| Compound | System | Functional | Remark | Result |
|---|---|---|---|---|
| the aqueous cleavage of the Si-O bond of Si(OH)3-OSi(OSiH3)3 (a cluster model of SiO2) by OH⁻ | 3 further explicit waters, etchant at 1 mol/L, associative path | PBE0-D3(BJ)/SMD//B3LYP-D4 | this method missed its lab check | ΔG_RC relative to isolated reactants (T = 25 °C) -19.7 kJ/mol; ΔG‡(TS1) vs. separated reactants (Si–O formation + H transfer, 25 °C) 40.1 kJ/mol; Gibbs free energy of the intermediate (adduct) relative to the separated reactants at 25 °C 10.7 kJ/mol; G_rel(TS2) at 25 °C (Si–O bond rupture, isolated reactants = 0) 24.1 kJ/mol; G_rel of the product complex (25 °C, reference: infinitely separated reactants) -18.8 kJ/mol |
| Si nitride Si-N bond cleavage by HF2⁻ (Si(NH2)2(OH)-NHSiH3 cluster, aqueous phase) | 4 further explicit waters, etchant at 1 mol/L, associative path | ωB97M-V/C-PCM//B3LYP-D4 | this method missed its lab check | ΔG_RC relative to isolated reactants (T = 25 °C) 18.8 kJ/mol; free energy of the Si–F bond-forming transition state TS1 relative to the isolated reactants at 25 °C 43.6 kJ/mol; Gibbs free energy of the first intermediate (adduct) relative to the separated reactants at 25 °C -22.8 kJ/mol; ΔG of TS2 vs. separated reactants (H transfer, 25 °C) 49.5 kJ/mol; Gibbs free energy of the second intermediate (adduct) relative to the separated reactants at 25 °C 43.8 kJ/mol; Gibbs free energy of the third intermediate (adduct) relative to the separated reactants at 25 °C 13.3 kJ/mol |
| the aqueous cleavage of the Si-O bond of Si(OSi(OH)3)2(OH)-OSi(OH)3 (a cluster model of SiO2) by water (helped by H3PO4) | 3 further explicit waters, etchant at 1 mol/L, associative path | PBE0-D3(BJ)/SMD//B3LYP-D4 | this method missed its lab check | ΔG_RC relative to isolated reactants (T = 25 °C) -2.3 kJ/mol; free energy of the Si–O bond-forming transition state TS1 relative to the isolated reactants at 25 °C 62.2 kJ/mol; Gibbs free energy of the first intermediate (adduct) relative to the separated reactants at 25 °C 59.6 kJ/mol; Gibbs free energy of the second intermediate (adduct) relative to the separated reactants at 25 °C 65.7 kJ/mol; ΔG(separated reactants → Si-O cleavage TS3) at 25 °C 76.4 kJ/mol; G_rel of the product complex (25 °C, reference: infinitely separated reactants) 19.0 kJ/mol |
| aqueous-phase oxidation of Si(OH)3-SiH(SiH3)2 (a model cluster for silicon) by HO2⁻ at the Si-Si bond | 3 further explicit waters, etchant at 1 mol/L, multistep oxidation | ωB97M-V/SMD//B3LYP-D4 | this method missed its lab check | ΔG_RC relative to isolated reactants (T = 25 °C) -19.1 kJ/mol; free energy of the Si–O bond-forming transition state TS1 relative to the isolated reactants at 25 °C 15.7 kJ/mol; Gibbs free energy of the intermediate (adduct) relative to the separated reactants at 25 °C -4.1 kJ/mol; relative Gibbs energy of TS2 at 25 °C (forming Si-O, breaking Si-Si and O-O, transferring H, separated reactants = 0) 16.3 kJ/mol; G_rel of the product complex (25 °C, reference: infinitely separated reactants) -539.0 kJ/mol |
| aqueous-phase hydrolysis of the Si-O linkage by H3O⁺ in the Si(OH)2F-OSi(OH)3 cluster representing SiO2 | 2 further explicit waters, etchant at 1 mol/L, associative path | ωB97M-V/SMD//B3LYP-D4 | this method missed its lab check; probably too high, as the hydronium must stay beside the bond | ΔG_RC relative to isolated reactants (T = 25 °C) 23.5 kJ/mol; free energy of the Si–O bond-forming transition state TS1 relative to the isolated reactants at 25 °C 57.3 kJ/mol; Gibbs free energy of the first intermediate (adduct) relative to the separated reactants at 25 °C 52.1 kJ/mol; ΔG of TS2 vs. separated reactants (H transfer, 25 °C) 83.0 kJ/mol; Gibbs free energy of the second intermediate (adduct) relative to the separated reactants at 25 °C 79.3 kJ/mol; G_rel of the product complex (25 °C, reference: infinitely separated reactants) 47.3 kJ/mol |
| the aqueous cleavage of the Si-Si bond of SiF3-SiH2BH3⁻ (a cluster model of boron-doped silicon) by HF | 3 further explicit waters, etchant at 1 mol/L | LC-ωPBE-D3(BJ)/SMD//B3LYP-D4 | this method missed its lab check | ΔG_RC relative to isolated reactants (T = 25 °C) 29.1 kJ/mol; G_rel of the product complex (25 °C, reference: infinitely separated reactants) -84.4 kJ/mol |
| HF attack on a Si(OH)2F-OSi(OH)3 cluster representing SiO2 with Si–O bond rupture in aqueous medium | 1 further explicit water, etchant at 1 mol/L, associative path | PBE0-D3(BJ)/SMD//B3LYP-D4 | this method missed its lab check | ΔG_RC relative to isolated reactants (T = 25 °C) 16.6 kJ/mol; ΔG‡(TS1) vs. separated reactants (Si–F formation + H transfer, 25 °C) 46.4 kJ/mol; Gibbs free energy of the first intermediate (adduct) relative to the separated reactants at 25 °C 35.1 kJ/mol; Gibbs free energy of the second intermediate (adduct) relative to the separated reactants at 25 °C 21.6 kJ/mol; relative free energy of TS3 (2 H transfers, 25 °C, isolated reactants = 0) 56.2 kJ/mol; Gibbs free energy of the third intermediate (adduct) relative to the separated reactants at 25 °C 37.6 kJ/mol |
| Ge–Ge bond oxidation in GeH2(GeH3)-GeH3 (a germanium cluster model) by H2O2 in aqueous solution | 2 further explicit waters, etchant at 1 mol/L, one-step oxidation | ωB97M-V/C-PCM//B3LYP-D4 | this method missed its lab check | ΔG_RC relative to isolated reactants (T = 25 °C) 45.7 kJ/mol; ΔG_TS relative to separated reactants, 2 Ge-O bond formations, Ge-Ge scission and O-O scission, 25 °C 172.5 kJ/mol; G_rel of the product complex (25 °C, reference: infinitely separated reactants) -317.6 kJ/mol |
| HCl attack on a Sc(OH)F(H2O)-NHSc(OH)2(H2O) cluster representing ScN with Sc–N bond rupture in aqueous medium | 3 further explicit waters, etchant at 1 mol/L, its parts already together, a path on which the metal first binds the new group | ωB97M-V/C-PCM//B3LYP-D4 | this method missed its lab check; includes the metal's uptake of water; the metal may hold too few waters; forms with a further bridge, which can be much lower, were left out | ΔG_RC relative to isolated reactants (T = 25 °C) -157.9 kJ/mol; free energy of the Sc–Cl bond-forming transition state TS1 relative to the isolated reactants at 25 °C -123.7 kJ/mol; ΔG(separated reactants → intermediate) at 25 °C, with the bond still intact and a new ligand other than water on the metal -173.1 kJ/mol; Gibbs free energy ΔG at 25 °C of the second transition state, in which the Sc–N bond breaks and H is transferred, referenced to infinitely separated reactants -118.5 kJ/mol; G_rel of the product complex (25 °C, reference: infinitely separated reactants) -228.1 kJ/mol |
| F⁻-mediated splitting of TiF3-OTi(OH)3 (TiO2 model cluster) at its Ti–O bond under aqueous conditions | 3 further explicit waters, etchant at 1 mol/L, a path on which the metal first binds the new group | ωB97M-V/C-PCM//B3LYP-D4 | this method missed its lab check; includes the metal's uptake of water; the metal may hold too few waters; forms with a further bridge, which can be much lower, were left out | ΔG_RC relative to isolated reactants (T = 25 °C) -64.5 kJ/mol; ΔG‡(TS1) vs. separated reactants (Ti–F formation + H transfer, 25 °C) -37.3 kJ/mol |
| acid hydrolysis of the Si–N bond of Si(NH2)2-NH in the Si(NH2)2NH(SiH2NH)3 ring (silicon nitride cluster model) with H3O⁺ in aqueous solution | 3 further explicit waters, etchant at 1 mol/L, associative path | r²SCAN-D4/SMD//B3LYP-D4 | this method missed its lab check | ΔG_RC relative to isolated reactants (T = 25 °C) -18.7 kJ/mol; free energy of the Si–O bond-forming transition state TS1 relative to the isolated reactants at 25 °C 4.3 kJ/mol; Gibbs free energy of the first intermediate (adduct) relative to the separated reactants at 25 °C -14.1 kJ/mol; ΔG of TS2 vs. separated reactants (H transfer, 25 °C) -18.0 kJ/mol; Gibbs free energy of the second intermediate (adduct) relative to the separated reactants at 25 °C -13.9 kJ/mol; relative free energy of TS3 (2 H transfers, 25 °C, isolated reactants = 0) -2.1 kJ/mol |
| the aqueous cleavage of the B-O bond of B(OH)2-OSi(OH)3 (a cluster model of borosilicate glass) by water | 1 further explicit water, in pure water, associative path | ωB97M-V/SMD//B3LYP-D4 | this method missed its lab check | ΔG_RC relative to isolated reactants (T = 25 °C) 12.6 kJ/mol; free energy of the B–O bond-forming transition state TS1 relative to the isolated reactants at 25 °C 40.3 kJ/mol; Gibbs free energy of the intermediate (adduct) relative to the separated reactants at 25 °C 39.1 kJ/mol; relative Gibbs energy of TS2 at 25 °C (B-O cleavage and 2 H transfers, separated reactants set to zero) 83.0 kJ/mol; G_rel of the product complex (25 °C, reference: infinitely separated reactants) 16.5 kJ/mol |
| the aqueous cleavage of the Sc-O bond of ScF2(H2O)-OSc(OH)2(H2O) (a cluster model of Sc2O3) by acid hydrolysis with H3O⁺ | 3 further explicit waters, etchant at 1 mol/L, hydrolysis | r²SCAN-D4/SMD//B3LYP-D4 | this method missed its lab check; includes the metal's uptake of water; the metal may hold too few waters; forms with a further bridge, which can be much lower, were left out | ΔG_RC relative to isolated reactants (T = 25 °C) -122.9 kJ/mol; transition-state Gibbs energy with respect to the separated reactants (Sc–O scission, 25 °C) -80.6 kJ/mol |
| the aqueous cleavage of the Si-O bond of SiF3-OHf(OH)3 (a cluster model of a silicate of Hf) by water (helped by H3PO4) | 3 further explicit waters, etchant at 1 mol/L, associative path | r²SCAN-D4/SMD//B3LYP-D4 | this method missed its lab check; includes the metal's uptake of water; the metal may hold too few waters; forms with a further bridge, which can be much lower, were left out | ΔG_RC relative to isolated reactants (T = 25 °C) -48.0 kJ/mol; ΔG(separated reactants → TS1) for Si-O formation with 2 H transfers at 25 °C -40.1 kJ/mol; Gibbs free energy of the first intermediate (adduct) relative to the separated reactants at 25 °C -54.6 kJ/mol; Gibbs free energy of the second intermediate (adduct) relative to the separated reactants at 25 °C -35.7 kJ/mol; free energy of the Si–O bond-forming transition state TS3 relative to the isolated reactants at 25 °C -19.7 kJ/mol; Gibbs free energy of the third intermediate (adduct) relative to the separated reactants at 25 °C -42.2 kJ/mol |
| cleavage of Si-O in Si(CH2CH2CF3)(OH)2-OSiH3(aq) under acid hydrolysis by H3O⁺, cluster model of a low-k dielectric film or silane monolayer | 3 further explicit waters, etchant at 1 mol/L, associative path | r²SCAN-D4/SMD//B3LYP-D4 | this method missed its lab check; probably too high, as the hydronium must stay beside the bond | ΔG_RC relative to isolated reactants (T = 25 °C) 35.9 kJ/mol; ΔG(separated reactants → TS1) for Si-O formation with 2 H transfers at 25 °C 91.4 kJ/mol; Gibbs free energy of the intermediate (adduct) relative to the separated reactants at 25 °C 84.5 kJ/mol; Gibbs free energy ΔG at 25 °C of the second transition state, in which the Si–O bond breaks and H is transferred, referenced to infinitely separated reactants 92.0 kJ/mol; G_rel of the product complex (25 °C, reference: infinitely separated reactants) 48.6 kJ/mol |
| the aqueous cleavage of the Al-N bond of Al(OH)2(H2O)-NHAl(OH)2(H2O) (a cluster model of AlN) by H2SO4 | 3 further explicit waters, etchant at 1 mol/L, its parts already together, a path on which the metal first binds the new group | ωB97M-V/C-PCM//B3LYP-D4 | this method missed its lab check; includes the metal's uptake of water; the metal may hold too few waters; forms with a further bridge, which can be much lower, were left out | ΔG_RC relative to isolated reactants (T = 25 °C) -92.4 kJ/mol; free energy of the Al–O bond-forming transition state TS1 relative to the isolated reactants at 25 °C -45.6 kJ/mol; Gibbs free energy ΔG at 25 °C of the second transition state, in which the Al–N bond breaks and H is transferred, referenced to infinitely separated reactants -36.8 kJ/mol; G_rel of the product complex (25 °C, reference: infinitely separated reactants) -149.3 kJ/mol |
| NH3-assisted oxidation by H2O2 in water of the Si-Ge bond in a SiH3-GeH3 cluster representing SiGe | 3 further explicit waters, etchant at 1 mol/L, its parts already together, multistep oxidation | PBE0-D3(BJ)/SMD//B3LYP-D4 | this method missed its lab check | ΔG_RC relative to isolated reactants (T = 25 °C) 26.2 kJ/mol; free energy of the Si–O bond-forming transition state TS1 relative to the isolated reactants at 25 °C 58.0 kJ/mol; Gibbs free energy of the intermediate (adduct) relative to the separated reactants at 25 °C 54.0 kJ/mol; TS2 free energy at 25 °C referenced to infinitely separated reactants (Ge-O bond making, Si-Ge and O-O bond breaking, H transfer) 73.8 kJ/mol; G_rel of the product complex (25 °C, reference: infinitely separated reactants) -382.8 kJ/mol |
| the aqueous cleavage of the Si-N bond of Si(OH)3-NHSi(NH2)3 (a cluster model of silicon nitride) by HF with H3O⁺ | 3 further explicit waters, etchant at 1 mol/L, its parts already together, associative path | LC-ωPBE-D3(BJ)/SMD//B3LYP-D4 | this method missed its lab check | ΔG_RC relative to isolated reactants (T = 25 °C) -47.2 kJ/mol; free energy of the Si–F bond-forming transition state TS1 relative to the isolated reactants at 25 °C -24.7 kJ/mol; Gibbs free energy of the first intermediate (adduct) relative to the separated reactants at 25 °C -33.8 kJ/mol; ΔG of TS2 vs. separated reactants (H transfer, 25 °C) -9.8 kJ/mol; Gibbs free energy of the second intermediate (adduct) relative to the separated reactants at 25 °C -61.3 kJ/mol; ΔG(separated reactants → Si-N cleavage TS3) at 25 °C -50.9 kJ/mol |
| H3PO4 attack on a WO2(OH)-OWO2OH cluster representing WO3 with W–O bond rupture in aqueous medium | 1 further explicit water, etchant at 1 mol/L, a path on which the metal first binds the new group | ωB97M-V/SMD//B3LYP-D4 | this method missed its lab check; includes the metal's uptake of water; the metal may hold too few waters; forms with a further bridge, which can be much lower, were left out | ΔG_RC relative to isolated reactants (T = 25 °C) -10.1 kJ/mol; free energy of the W–O bond-forming transition state TS1 relative to the isolated reactants at 25 °C -9.9 kJ/mol; G(first intermediate) − G(separated reactants) at 25 °C (intermediate with the bond intact and a new non-water group on the metal) -28.8 kJ/mol; ΔG(separated reactants → transition state 2) for forming the W–O bond at 25 °C -15.9 kJ/mol; ΔG(IM2) relative to isolated reactants (bond unbroken, new metal-bound group other than H₂O, T = 25 °C) -22.4 kJ/mol; ΔG(separated reactants → W-O cleavage TS3) at 25 °C 5.7 kJ/mol |
| neutral Ge–Si bond hydrolysis in Ge(SiH3)(OH)2–SiH3 (SiGe cluster model) in water | 1 further explicit water, in pure water, direct path with no adduct | PBE0-D3(BJ)/SMD//B3LYP-D4 | this method missed its lab check | ΔG_RC relative to isolated reactants (T = 25 °C) 11.1 kJ/mol; activation free energy with respect to the isolated reactants at 25 °C (Ge–Si scission with Ge–O formation and H transfer) 161.5 kJ/mol; G_rel of the product complex (25 °C, reference: infinitely separated reactants) 1.8 kJ/mol |
| the aqueous cleavage of the Si-O bond of Si(CH3)(OH)2-OSi(OH)3 (a cluster model of a low-k organosilicate) by HF2⁻ | 3 further explicit waters, etchant at 1 mol/L, associative path | PBE0-D3(BJ)/SMD//B3LYP-D4 | this method missed its lab check | ΔG_RC relative to isolated reactants (T = 25 °C) -8.3 kJ/mol |
| Hf-N scission by HCl at an oxidized Hf nitride surface (aqueous, cluster model Hf(OH)3-NH2) | 3 further explicit waters, etchant at 1 mol/L, its parts already together, a path on which the metal first binds the new group | LC-ωPBE-D3(BJ)/SMD//B3LYP-D4 | this method missed its lab check; includes the metal's uptake of water; the metal may hold too few waters | ΔG_RC relative to isolated reactants (T = 25 °C) -162.3 kJ/mol; free energy of the Hf–Cl bond-forming transition state TS1 relative to the isolated reactants at 25 °C -118.1 kJ/mol; ΔG(separated reactants → intermediate) at 25 °C, with the bond still intact and a new ligand other than water on the metal -160.1 kJ/mol; Gibbs free energy ΔG at 25 °C of the second transition state, in which the Hf–N bond breaks and H is transferred, referenced to infinitely separated reactants -98.7 kJ/mol; G_rel of the product complex (25 °C, reference: infinitely separated reactants) -157.1 kJ/mol |
| HF-mediated Si–N bond cleavage in the Si(OH)3-NH2 cluster model of SiN_x in water | 1 further explicit water, etchant at 1 mol/L, associative path | ωB97M-V/SMD//B3LYP-D4 | this method missed its lab check | ΔG_RC relative to isolated reactants (T = 25 °C) 11.9 kJ/mol; free energy of the Si–F bond-forming transition state TS1 relative to the isolated reactants at 25 °C 31.1 kJ/mol; Gibbs free energy of the intermediate (adduct) relative to the separated reactants at 25 °C -53.2 kJ/mol; G_rel(TS2) at 25 °C (Si–N bond rupture, isolated reactants = 0) -36.1 kJ/mol; G_rel of the product complex (25 °C, reference: infinitely separated reactants) -48.4 kJ/mol |
| Ge–O bond-breaking reaction in acid hydrolysis of SiGe oxide with H3O⁺(aq), modeled by the Ge(OH)3-OSiH3 cluster | 4 further explicit waters, etchant at 1 mol/L, associative path | ωB97M-V/C-PCM//B3LYP-D4 | this method missed its lab check; probably too high, as the hydronium must stay beside the bond | ΔG_RC relative to isolated reactants (T = 25 °C) 29.2 kJ/mol; free energy of the Ge–O bond-forming transition state TS1 relative to the isolated reactants at 25 °C 43.5 kJ/mol; Gibbs free energy of the first intermediate (adduct) relative to the separated reactants at 25 °C 48.1 kJ/mol; ΔG of TS2 vs. separated reactants (H transfer, 25 °C) 53.1 kJ/mol; Gibbs free energy of the second intermediate (adduct) relative to the separated reactants at 25 °C 49.6 kJ/mol; Gibbs free energy of the third intermediate (adduct) relative to the separated reactants at 25 °C 57.6 kJ/mol |
| aqueous reaction SiF3-NHSiF3 + HF + H3O⁺ (Si–N cleavage, silicon nitride cluster model) | 3 further explicit waters, etchant at 1 mol/L, its parts already together, associative path | r²SCAN-D4/SMD//B3LYP-D4 | this method missed its lab check | ΔG_RC relative to isolated reactants (T = 25 °C) 29.3 kJ/mol; Gibbs free energy of the first intermediate (adduct) relative to the separated reactants at 25 °C 10.1 kJ/mol; ΔG of TS2 vs. separated reactants (H transfer, 25 °C) 18.4 kJ/mol; Gibbs free energy of the second intermediate (adduct) relative to the separated reactants at 25 °C -0.8 kJ/mol; ΔG(separated reactants → Si-N cleavage TS3) at 25 °C 5.0 kJ/mol |
| Si–Ge bond scission in aqueous Si(GeH3)3-GeH3, a molecular model of SiGe, by H2O with the aid of NH3 | 3 further explicit waters, etchant at 1 mol/L, associative path | ωB97M-V/C-PCM//B3LYP-D4 | this method missed its lab check | ΔG_RC relative to isolated reactants (T = 25 °C) 46.8 kJ/mol; ΔG‡(TS1) vs. separated reactants (Si–O formation + H transfer, 25 °C) 85.1 kJ/mol; Gibbs free energy of the first intermediate (adduct) relative to the separated reactants at 25 °C 66.3 kJ/mol; G_rel(TS2) at 25 °C (Si–Ge bond rupture, isolated reactants = 0) 89.9 kJ/mol; G_rel of intermediate 2 after bond scission and attachment of a new group to the center (25 °C, reference: separated reactants) 67.4 kJ/mol; ΔG‡ for H transfer via TS3 measured from the separated reactants at 25 °C 78.2 kJ/mol |
| cleavage of the Si–O bond of Si(OH)3-OH by H3PO4 in the presence of H3O⁺ in water | 3 further explicit waters, etchant at 1 mol/L, its parts already together, associative path | ωB97M-V/C-PCM//B3LYP-D4 | this method missed its lab check | ΔG_RC relative to isolated reactants (T = 25 °C) 27.6 kJ/mol; free energy of the Si–O bond-forming transition state TS1 relative to the isolated reactants at 25 °C 43.5 kJ/mol; Gibbs free energy of the intermediate (adduct) relative to the separated reactants at 25 °C 29.1 kJ/mol; G_rel(TS2) at 25 °C (Si–O bond rupture, isolated reactants = 0) 60.2 kJ/mol; G_rel of the product complex (25 °C, reference: infinitely separated reactants) 21.7 kJ/mol |
| In-N bond breaking by HF2⁻(aq) in InN modeled as an InCl2(H2O)-NHIn(OH)2(H2O) cluster | 3 further explicit waters, etchant at 1 mol/L, a path on which the metal first binds the new group | LC-ωPBE-D3(BJ)/SMD//B3LYP-D4 | this method missed its lab check; includes the metal's uptake of water; the metal may hold too few waters; forms with a further bridge, which can be much lower, were left out | ΔG_RC relative to isolated reactants (T = 25 °C) -28.1 kJ/mol; free energy of the In–F bond-forming transition state TS1 relative to the isolated reactants at 25 °C -7.6 kJ/mol; ΔG(separated reactants → intermediate) at 25 °C, with the bond still intact and a new ligand other than water on the metal -41.7 kJ/mol; Gibbs free energy ΔG at 25 °C of the second transition state, in which the In–N bond breaks and H is transferred, referenced to infinitely separated reactants 17.3 kJ/mol; G_rel of the product complex (25 °C, reference: infinitely separated reactants) -64.7 kJ/mol |
| aqueous cleavage of the In-O bond of In(OH)2(H2O)-OZn(OH)(H2O)2 (a cluster model of an oxide of In, Ga, Zn or Sn, such as IGZO or ITO) by H2O2 (keeping its O-O bond) | 3 further explicit waters, etchant at 1 mol/L, a path on which the metal first binds the new group | r²SCAN-D4/SMD//B3LYP-D4 | this method missed its lab check; includes the metal's uptake of water; the metal may hold too few waters; forms with a further bridge, which can be much lower, were left out | ΔG_RC relative to isolated reactants (T = 25 °C) -30.1 kJ/mol; free energy of the In–O bond-forming transition state TS1 relative to the isolated reactants at 25 °C -14.5 kJ/mol; G(first intermediate) − G(separated reactants) at 25 °C (intermediate with the bond intact and a new non-water group on the metal) -27.7 kJ/mol; ΔG(IM2) relative to isolated reactants (bond unbroken, new metal-bound group other than H₂O, T = 25 °C) -30.4 kJ/mol; ΔG(separated reactants → In-O cleavage TS3) at 25 °C -0.2 kJ/mol; G_rel of the product complex (25 °C, reference: infinitely separated reactants) -20.5 kJ/mol |
| the aqueous oxidation of the Si-Si bond of SiH(OSiH3)(SiH3)-SiH3 (a cluster model of silicon's native oxide) by H2O2 with NH3 | 3 further explicit waters, etchant at 1 mol/L, its parts already together, multistep oxidation | ωB97M-V/SMD//B3LYP-D4 | this method missed its lab check | ΔG_RC relative to isolated reactants (T = 25 °C) 32.4 kJ/mol; Gibbs free energy of the intermediate (adduct) relative to the separated reactants at 25 °C 24.6 kJ/mol; relative Gibbs energy of TS2 at 25 °C (forming Si-O, breaking Si-Si and O-O, transferring H, separated reactants = 0) 48.5 kJ/mol; G_rel of the product complex (25 °C, reference: infinitely separated reactants) -503.1 kJ/mol |
| Ta–N bond cleavage in TaO(OH)2-NHTaO(OH)2 (a cluster model of the oxidized tantalum nitride surface) by F⁻ in aqueous solution | 3 further explicit waters, etchant at 1 mol/L, a path on which the metal first binds the new group | ωB97M-V/C-PCM//B3LYP-D4 | this method missed its lab check; includes the metal's uptake of water; the metal may hold too few waters; forms with a further bridge, which can be much lower, were left out | ΔG_RC relative to isolated reactants (T = 25 °C) -119.1 kJ/mol; free energy of the Ta–F bond-forming transition state TS1 relative to the isolated reactants at 25 °C -124.8 kJ/mol; ΔG(separated reactants → intermediate) at 25 °C, with the bond still intact and a new ligand other than water on the metal -204.5 kJ/mol; G_rel(TS2) at 25 °C (Ta–N bond rupture, isolated reactants = 0) -161.7 kJ/mol; G_rel of the product complex (25 °C, reference: infinitely separated reactants) -232.4 kJ/mol |
| HF attack on a SiF3-N(CH3)2 cluster representing SiCN with Si–N bond rupture in aqueous medium | 3 further explicit waters, etchant at 1 mol/L, associative path | r²SCAN-D4/SMD//B3LYP-D4 | this method missed its lab check | ΔG_RC relative to isolated reactants (T = 25 °C) 26.4 kJ/mol; ΔG‡(TS1) vs. separated reactants (Si–F formation + H transfer, 25 °C) 41.2 kJ/mol; Gibbs free energy of the first intermediate (adduct) relative to the separated reactants at 25 °C 5.7 kJ/mol; Gibbs free energy of the second intermediate (adduct) relative to the separated reactants at 25 °C -66.4 kJ/mol; free energy of the Si–O bond-forming transition state TS3 relative to the isolated reactants at 25 °C -52.4 kJ/mol; Gibbs free energy of the third intermediate (adduct) relative to the separated reactants at 25 °C -86.7 kJ/mol |